formula; symmetry; functional; calculated least direct gap [eV]
Br1 Cl1 Cs2; R3̄m; HSE06; 5.76